Formula, Space group, Case, Functional, Remark, Te 3d core-level shift with respect to Te_Si in the +2 charge state [eV]
diamond cubic Si, Fd-3m, "N on Si's site next to Te on Si's site, charge +1, atom: Te with 3 Si at 2.57 Å and 1 N at 3.11 Å, part of the defect", PBEsol ΔSCF on r²SCAN geometries, "such values missed their lab check, which had only other elements; one k-point can split like atoms by about 0.3 eV", -0.93